Simulation summary

With HSE06 hybrid DFT, we obtain for a (11-20)-oriented slab of AlInN2 (about 8 Å thick, orientation given in the ordered crystal's axes, with scandium in place of the outermost indium) an E_vac − E_CBM of 2.24 eV.
Experimentally, TiHfO4 (Pbcn) has a density of 7.21 g/cm³. Calculations on TiHfO4 (space group P21/m) with GGA-PBE yield a lattice constant a of 6.083 angstrom, a cell parameter along the b axis of 3.637 angstrom, a c-axis lattice parameter of 6.934 angstrom, a density of 6.770 g/cc, an average nearest-neighbor distance ⟨d_NN⟩ of 1.911 angstrom and a conventional-cell β of 111.8 deg.
Calculations on a substitutional gold dopant in fcc Cu (1/27 substitution) with GGA-PBEsol (remark: doubtful: the k-mesh, or the interpolation on it, may be too coarse) yield a D(E) averaged from about 0.4 eV below to about 0.4 eV above E_F of 0.295 states/eV per atom.
Calculations on an atomically thin sheet of MoTaS4 (space group Pm) (1 monolayer) with r²SCAN+rVV10 yield a workfunction of 6.09 eV.
Calculations on CdSr2Si2O7 (space group P-421m) with HSE06@PBE yield a calculated energy band gap of 5.12 eV.
Calculations on 1T-MnLi2O2 with GGA-PBEsol yield a formation enthalpy of -1.62 eV atom⁻¹.
Calculations on the (001) surface of rock-salt TiN (space group Fm-3m) (10.4 Å film) with MACE-MPA-0 (machine-learned potential) yield a surface energy of 1.24 J/m^2.
Calculations on a (11-20) slab of SnNiSb2 (space group R3m) (8.4 Å slab) with GGA-PBE yield a workfunction of 4.20 eV.
With RPBE, we obtain for the neutral lithium interstitial in Nb2YLaO8 (space group C2) (24-atom host supercell, chemical potentials taken from the elemental phases) (remark: doubtful: it includes the strain energy of another functional's geometry) an energy of formation of 0.96 eV.
Calculations on a (11-20) slab of SnGe2SeTe2 (space group P3m1) (6.3 Å slab) with rSCAN yield an E_vac − E_CBM of 4.29 eV.
Calculations on a neutral O vacancy (site 2 of 2) in ScGaAl2O6 (space group R3) (40-atom cell) with r2SCAN meta-GGA yield a calculated largest E_g near the Fermi energy of 3.494 eV and a calculated energy gap between occupied and unoccupied states of 3.494 eV.
Calculations on a (110) slab of Ru2NbTi (space group P4/mmm) (8.6 Å slab) with r2SCAN meta-GGA (remark: doubtful: it includes the strain energy of another functional's geometry) yield a surface energy of 2.37 J/m^2.
Calculations on a neutral oxygen vacancy defect (next to 1 Ge, 1 Si and 1 Sn) in Sn2SiGeO8 (space group Immm) (24-atom host supercell) with DFT-LDA yield a calculated largest E_g near the Fermi energy of 1.682 eV and a calculated energy gap between occupied and unoccupied states of 1.682 eV.
With DFT-LDA, we obtain for P substituting for Ge in Si4C3Ge (space group Amm2) (1 in 4) (remark: doubtful: it includes the strain energy of another functional's geometry) a substitution energy E_sub of -1.55 eV.
With HSE06@PBE, we obtain for a (111) slab of vacancy-ordered double perovskite PtK2Br6 (space group Fm-3m) (18.3 Å slab) an E_vac − E_VBM of 7.10 eV.
Calculations on Nb substituting for Hf in anatase HfO2 (space group I41/amd) (under -0.5% of biaxial strain in the (001) plane, 1 in 10) with GGA-PBEsol yield a total spin magnetic moment of the cell of 0.999 μB and a maximum site-projected spin moment of 0.645 μB.
Calculations on a (010) slab of Na2SeO4 (space group Fddd) (5.2 Å slab) with GGA-PBE yield an E_vac − E_VBM of 6.89 eV.
Calculations on a (11-20) slab of CuPt-type AlInP2 (6.0 Å slab) with GGA-PBEsol yield an average nearest-neighbor distance ⟨d_NN⟩ of 2.389 angstrom, a slab thickness between the outermost nuclei of 4.611 angstrom and a shortest interatomic distance of 2.332 angstrom.
With HSE03, we obtain for Cd substituting for Al (site 1 of 3) in ScAl3N4 (space group P3m1) (1 in 12) a calculated largest E_g near the Fermi energy of 2.721 eV, a calculated energy gap between occupied and unoccupied states of 0.000 eV and a maximum site-projected spin moment of 0.233 μB.
With GGA-PBE, we obtain for an aluminum dopant on a silicon site (site 3 of 6) in WSi3C4 (space group P3m1) (16.7% Al doping) a D(E) averaged from about 0.4 eV below to about 0.4 eV above E_F of 0.287 states/eV per atom.
Experimentally, SiO2 (amorphous) has an electron affinity of 0.9 eV (300 K, approximate). Calculations on a (100) slab of stishovite (SiO2) (space group P42/mnm) (10.5 Å slab) with HSE06@PBE yield an E_vac − E_CBM of 3.46 eV.
Calculations on an atomically thin sheet of CdGeBr4Cl2 with r2SCAN meta-GGA (remark: doubtful: it includes the strain energy of another functional's geometry) yield a mixing energy relative to isostructural CdGeBr6 and CdGeCl6 sheets of 2.369 meV per atom.
Calculations on Fe2GeSi (space group Pmn21) with GGA-PBEsol yield a D(E) averaged from about 0.2 eV below to about 0.2 eV above E_F of 0.813 states/eV per atom, a near-E_F spin polarization of -52.13 % and a maximum site-projected spin moment of 1.395 μB.
With rSCAN, we obtain for the (001) surface of orthorhombic BaI2 (space group Pnma) (16.3 Å film) a calculated energy band gap of 4.01 eV.